Relaxed structures from a DFT study of Co(EtCp)2 adsorbed on Si-terminated CoSi2(111) precovered with 4.0 CH3 per nm²

They can include metastable forms and reference structures, such as a clean host or a free molecule. Learned potentials proposed many of the starting structures, and made any amorphous part.

A slab (C20Co49H36Si96), relaxed in rev-vdW-DF2 with the first 72 atoms held:
201
Lattice="13.1029 0 0 -6.5515 11.3475 0 0 0 32.5" pbc="T T F"
Si 4.368 0 6
Si 10.919 0 6
Si 1.092 1.891 6
Si 7.643 1.891 6
Si -2.184 3.783 6
Si 4.368 3.783 6
Si 1.092 5.674 6
Si 7.643 5.674 6
Si -2.184 7.565 6
Si 4.368 7.565 6
Si -5.46 9.456 6
Si 1.092 9.456 6
Co 2.184 0 6.772
Co 8.735 0 6.772
Co -1.092 1.891 6.772
Co 5.46 1.891 6.772
Co 2.184 3.783 6.772
Co 8.735 3.783 6.772
Co -1.092 5.674 6.772
Co 5.459 5.674 6.772
Co -4.368 7.565 6.772
Co 2.184 7.565 6.772
Co -1.092 9.456 6.772
Co 5.459 9.456 6.772
Si 0 0 7.544
Si 6.551 0 7.544
Si 3.276 1.891 7.544
Si 9.827 1.891 7.544
Si 0 3.783 7.544
Si 6.551 3.783 7.544
Si -3.276 5.674 7.544
Si 3.276 5.674 7.544
Si 0 7.565 7.544
Si 6.551 7.565 7.544
Si -3.276 9.456 7.544
Si 3.276 9.456 7.544
Si 2.184 0 9.088
Si 8.735 0 9.088
Si -1.092 1.891 9.088
Si 5.46 1.891 9.088
Si 2.184 3.783 9.088
Si 8.735 3.783 9.088
Si -1.092 5.674 9.088
Si 5.459 5.674 9.088
Si -4.368 7.565 9.088
Si 2.184 7.565 9.088
Si -1.092 9.456 9.088
Si 5.459 9.456 9.088
Co 0 0 9.861
Co 6.551 0 9.861
Co 3.276 1.891 9.861
Co 9.827 1.891 9.861
Co 0 3.783 9.861
Co 6.551 3.783 9.861
Co -3.276 5.674 9.861
Co 3.276 5.674 9.861
Co 0 7.565 9.861
Co 6.551 7.565 9.861
Co -3.276 9.456 9.861
Co 3.276 9.456 9.861
Si 4.368 0 10.633
Si 10.919 0 10.633
Si 1.092 1.891 10.633
Si 7.643 1.891 10.633
Si -2.184 3.783 10.633
Si 4.368 3.783 10.633
Si 1.092 5.674 10.633
Si 7.643 5.674 10.633
Si -2.184 7.565 10.633
Si 4.368 7.565 10.633
Si -5.46 9.456 10.633
Si 1.092 9.456 10.633
Si 6.557 0.004 12.18
Si 3.263 1.9 12.181
Si 9.826 1.88 12.181
Si -0.005 3.786 12.163
Si 6.552 3.786 12.178
Si -3.267 5.686 12.18
Si 3.265 5.666 12.165
Si 0.001 7.559 12.166
Si 6.559 7.567 12.184
Si 3.279 9.448 12.16
Si -3.275 9.461 12.164
Si 6.545 11.34 12.166
Co 4.369 0.018 12.936
Co 7.643 1.895 12.946
Co 10.909 3.784 12.935
Co 7.659 5.678 12.933
Co 1.075 1.891 12.96
Co 4.365 3.781 12.953
Co 1.082 5.665 13.003
Co -2.182 7.578 12.969
Co 4.373 7.553 12.953
Co -5.451 9.456 12.973
Co 1.099 9.459 12.959
Co 4.361 11.328 12.97
Si 2.187 0.004 13.645
Si 11.998 1.89 13.637
Si 2.188 7.564 13.608
Si -1.091 9.469 13.633
Si 8.733 0.002 13.69
Si 5.461 1.897 13.697
Si 2.183 3.774 13.665
Si 8.736 3.784 13.7
Si -1.105 5.671 13.656
Si 5.468 5.668 13.668
Si -4.364 7.566 13.698
Si 5.46 9.446 13.652
Si 7.666 5.672 15.233
Si 4.364 0.015 15.253
Si 1.057 1.892 15.304
Si 7.643 1.907 15.251
Si 4.369 3.797 15.277
Si 10.909 3.784 15.253
Si 4.38 7.539 15.3
Si -2.182 7.594 15.313
Si -5.433 9.462 15.318
Si 1.112 9.454 15.303
Si 4.358 11.314 15.318
Si 1.081 5.656 15.385
Co 2.198 7.556 15.837
Co 2.192 0.017 15.9
Co 11.975 1.886 15.89
Co 2.186 3.761 15.925
Co -1.122 5.674 15.911
Co 5.497 5.659 15.947
Co 5.474 9.43 15.907
Co -1.085 9.487 15.883
Co 8.721 0.017 15.978
Co 5.466 1.907 16.005
Co 8.733 3.783 16.018
Co -4.362 7.558 15.992
Si 6.546 0.003 16.581
Si 3.274 1.888 16.595
Si 9.823 1.898 16.628
Si 6.568 3.795 16.641
Si 9.824 5.673 16.62
Si 6.561 7.548 16.608
Si -0.004 0.005 16.682
Si -0.024 3.77 16.696
Si 3.296 5.671 16.701
Si 0.006 7.581 16.671
Si 3.276 9.443 16.699
Si -3.262 9.477 16.713
C 13.093 0 18.597
C -0.118 3.76 18.605
C 3.363 5.555 18.61
C -0.045 7.623 18.586
C 3.316 9.434 18.612
C -3.219 9.572 18.624
H -1.169 3.619 18.909
H 3.805 4.579 18.87
H -0.994 7.191 18.94
H 0.025 8.665 18.937
H -2.674 10.48 18.931
H 12.132 0.386 18.97
H 0.805 0.639 18.972
H 0.487 2.936 19.011
H 0.248 4.711 19.02
H 3.991 6.359 19.025
H 0.788 7.046 19.012
H -2.712 8.687 19.037
H 4.004 8.656 18.977
H 2.308 9.236 19.009
H -4.244 9.614 19.022
H 6.686 10.322 18.972
H 3.66 10.414 18.977
H 2.36 5.607 19.059
H 5.259 1.355 19.191
H 9.408 4.577 19.24
C 6.241 1.748 19.441
H 7.325 5.924 19.368
C 6.587 3.132 19.55
H 5.896 3.968 19.469
C 7.411 0.977 19.723
H 0.927 11.239 19.729
C 7.965 3.227 19.944
C 8.469 1.886 20.034
C 8.761 4.478 20.135
H 9.484 1.611 20.314
C 7.924 5.747 20.275
H 3.569 2.499 20.372
H 8.572 6.625 20.409
H 2.11 1.724 21.016
H 9.445 4.352 20.992
H 7.239 5.69 21.137
Co 6.895 2.132 21.332
C 3.071 2.176 21.298
H 4.062 0.256 21.488
H 2.851 3.076 21.892
C 3.922 1.176 22.081
C 5.267 1.682 22.517
H 5.06 3.923 22.489
C 5.668 3.047 22.701
H -0.127 11.124 22.805
C 6.396 0.863 22.866
H 3.371 0.862 22.987
C 7.03 3.065 23.145
C 7.477 1.71 23.259
H 7.626 3.954 23.34
H 8.472 1.385 23.552

A slab (C6Co48H18Si96), relaxed in rev-vdW-DF2 with the first 72 atoms held:
168
Lattice="13.1029 0 0 -6.5515 11.3475 0 0 0 32.5" pbc="T T F"
Si 4.368 0 6
Si 10.919 0 6
Si 1.092 1.891 6
Si 7.643 1.891 6
Si -2.184 3.783 6
Si 4.368 3.783 6
Si 1.092 5.674 6
Si 7.643 5.674 6
Si -2.184 7.565 6
Si 4.368 7.565 6
Si -5.46 9.456 6
Si 1.092 9.456 6
Co 2.184 0 6.772
Co 8.735 0 6.772
Co -1.092 1.891 6.772
Co 5.46 1.891 6.772
Co 2.184 3.783 6.772
Co 8.735 3.783 6.772
Co -1.092 5.674 6.772
Co 5.459 5.674 6.772
Co -4.368 7.565 6.772
Co 2.184 7.565 6.772
Co -1.092 9.456 6.772
Co 5.459 9.456 6.772
Si 0 0 7.544
Si 6.551 0 7.544
Si 3.276 1.891 7.544
Si 9.827 1.891 7.544
Si 0 3.783 7.544
Si 6.551 3.783 7.544
Si -3.276 5.674 7.544
Si 3.276 5.674 7.544
Si 0 7.565 7.544
Si 6.551 7.565 7.544
Si -3.276 9.456 7.544
Si 3.276 9.456 7.544
Si 2.184 0 9.088
Si 8.735 0 9.088
Si -1.092 1.891 9.088
Si 5.46 1.891 9.088
Si 2.184 3.783 9.088
Si 8.735 3.783 9.088
Si -1.092 5.674 9.088
Si 5.459 5.674 9.088
Si -4.368 7.565 9.088
Si 2.184 7.565 9.088
Si -1.092 9.456 9.088
Si 5.459 9.456 9.088
Co 0 0 9.861
Co 6.551 0 9.861
Co 3.276 1.891 9.861
Co 9.827 1.891 9.861
Co 0 3.783 9.861
Co 6.551 3.783 9.861
Co -3.276 5.674 9.861
Co 3.276 5.674 9.861
Co 0 7.565 9.861
Co 6.551 7.565 9.861
Co -3.276 9.456 9.861
Co 3.276 9.456 9.861
Si 4.368 0 10.633
Si 10.919 0 10.633
Si 1.092 1.891 10.633
Si 7.643 1.891 10.633
Si -2.184 3.783 10.633
Si 4.368 3.783 10.633
Si 1.092 5.674 10.633
Si 7.643 5.674 10.633
Si -2.184 7.565 10.633
Si 4.368 7.565 10.633
Si -5.46 9.456 10.633
Si 1.092 9.456 10.633
Si 6.557 0.004 12.18
Si 3.265 1.899 12.181
Si 9.823 1.88 12.181
Si -0.005 3.787 12.162
Si 6.55 3.784 12.177
Si -3.268 5.685 12.18
Si 3.266 5.665 12.165
Si 0 7.559 12.166
Si 6.559 7.566 12.184
Si 3.278 9.447 12.161
Si -3.273 9.462 12.164
Si 6.546 11.339 12.165
Co 4.373 0.02 12.941
Co 7.639 1.895 12.947
Co 10.907 3.783 12.936
Co 7.657 5.675 12.932
Co 1.075 1.89 12.958
Co 4.366 3.779 12.953
Co 1.082 5.665 13.003
Co -2.181 7.579 12.97
Co 4.373 7.551 12.956
Co -5.45 9.456 12.97
Co 1.098 9.459 12.961
Co 4.361 11.327 12.968
Si 2.188 0.005 13.639
Si 11.997 1.889 13.632
Si 2.187 7.563 13.605
Si 5.461 9.446 13.65
Si -1.091 9.469 13.637
Si 8.731 0.004 13.683
Si 5.461 1.899 13.709
Si 2.184 3.773 13.659
Si 8.734 3.783 13.701
Si -1.106 5.67 13.655
Si 5.469 5.667 13.666
Si -4.365 7.564 13.692
Si 7.664 5.666 15.233
Si 4.371 0.019 15.261
Si 1.054 1.893 15.301
Si 7.635 1.909 15.252
Si 4.374 3.796 15.276
Si 10.905 3.787 15.253
Si 4.38 7.536 15.304
Si -2.181 7.598 15.316
Si -5.432 9.463 15.315
Si 1.111 9.459 15.308
Si 4.356 11.31 15.314
Si 1.078 5.656 15.384
Co 2.198 7.556 15.831
Co 2.192 0.02 15.89
Co 11.97 1.885 15.882
Co 2.186 3.76 15.915
Co -1.126 5.675 15.908
Co 5.499 5.655 15.944
Co 5.475 9.427 15.903
Co -1.08 9.493 15.887
Co 8.719 0.02 15.966
Co 5.465 1.91 16.03
Co 8.729 3.783 16.02
Co -4.362 7.555 15.98
Si 6.549 0.014 16.618
Si 3.272 1.89 16.59
Si 9.818 1.896 16.612
Si 9.819 5.67 16.626
Si 6.565 7.545 16.6
Si -0.004 0.005 16.676
Si -0.025 3.769 16.689
Si 6.565 3.792 16.677
Si 3.296 5.666 16.697
Si 0.006 7.581 16.669
Si 3.274 9.447 16.697
Si -3.264 9.478 16.705
C 13.092 0.003 18.584
C -0.124 3.758 18.59
C 3.371 5.556 18.597
C -0.032 7.619 18.576
C 3.31 9.451 18.6
C -3.224 9.572 18.606
H -1.173 3.615 18.896
H 3.91 4.634 18.868
H -0.975 7.181 18.937
H 0.039 8.656 18.936
H -2.694 10.485 18.922
H 12.141 0.409 18.959
H 0.816 0.62 18.965
H 0.485 2.939 19.001
H 0.237 4.71 19.004
H 2.366 5.518 19.04
H 3.919 6.415 19.012
H 0.806 7.041 18.992
H -2.709 8.693 19.018
H 3.98 8.664 18.977
H 2.298 9.286 18.998
H -4.249 9.593 19.001
H 6.66 10.323 18.959
H 3.67 10.427 18.958
